Simulation summary

Calculations on Hf(NO3)4 adsorbed on model SiOCH: methylated a-SiO2, 2.8 Si-CH3 nm⁻², 1.4 OH nm⁻² (1.45 nm² of surface per supercell) with transition-state theory on HSE06-D3(BJ)//r²SCAN+rVV10 (remark: not checked against measurements; one patch of a glass that a learned potential made; the slab may have a lower form) yield a molecular desorption activation energy from the local Arrhenius slope at 250 °C of 0.86 eV, a common logarithm of k_des in s⁻¹ for the molecularly adsorbed species leaving intact at 150 °C of 9.2, a common logarithm of k_des in s⁻¹ for the molecularly adsorbed species leaving intact at 250 °C of 11.1 and a common logarithm of k_des in s⁻¹ for the molecularly adsorbed species leaving intact at 350 °C of 12.4.